Computed values

Crystal & Space group & System & Theory & Remark & Result \\
\hline
Al4As4Ga2NP & Cm, no. 8 & - & GGA-PBEsol & without LO-TO splitting & highest zone-center phonon frequency 607 cm-1 \\
AgHg2InSSe3 & Cm, no. 8 & - & r²SCAN & - & density 6.647 g/cm³; mean distance to the nearest neighbour 2.586 Å; lattice constant a 15.66 Å; lattice constant b 4.305 Å; lattice constant c 7.383 Å; β of the conventional cell 116.3 ° \\
antiperovskite Sc3InN & Pm-3m & -3% uniaxial strain along [111], other dimensions held & r²SCAN & without LO-TO splitting & highest zone-center phonon frequency 505 cm-1 \\
Ba3SrAu2O4Br2 & Cm & - & GGA-PBEsol & - & volume 25.2 Å³/atom \\
CGeSi10 & P3m1, no. 156 & -0.75% isotropic strain within the (11-20) plane & GGA-PBEsol & - & volume 18.4 Å³/atom \\
H2K2Se & C2/c, no. 15 & - & HSE & - & mean distance from the Se site to its 10 nearest neighbours 3.364 Å \\
Fe2MnNi & I4/mmm, no. 139 & +2% biaxial strain parallel to (001), zero out-of-plane strain & MEAM (force field) & - & energy relative to the unstrained cell 9.433 meV/atom; mean in-plane stress, positive in tension 6.080 GPa \\
TaSi & Pnma & +1% uniaxial strain along [001], other dimensions held & LDA (VWN) & - & density of states within about 0.2 eV of the Fermi level 0.541 states/eV per atom \\
YTiIr2 & P4/mmm & - & GGA-PBEsol & - & resistivity times mean free path, ρλ (mean over directions) 10.43 10⁻¹⁶ Ω m²; resistivity times mean free path, ρλ (in the basal plane) 12.83 10⁻¹⁶ Ω m²; resistivity times mean free path, ρλ (along c) 7.593 10⁻¹⁶ Ω m²; Poisson's ratio (Hill average) 0.323; longitudinal speed of sound in a polycrystal 4.667 km/s; transverse speed of sound in a polycrystal 2.385 km/s \\
β-NOTa & P2_1/c, no. 14 & +1.6% biaxial strain parallel to (010), zero out-of-plane strain & SG4 & - & mean electronic relative permittivity 8.802; long-wavelength refractive index (mean over directions) 2.967 \\
In2MgSr3 & P4/mmm, no. 123 & - & r²SCAN & - & volume 34.6 Å³/atom \\
Pb3Te4Zn & P-43m, no. 215 & - & HSE & - & mean electron effective mass 0.23 m_e \\